Computed values

Crystal  Space group  Theory  Average volume per atom [Å³ per atom]
V12AlSn3  Fm-3  SevenNet-l3i5 (machine-learned potential)  15.0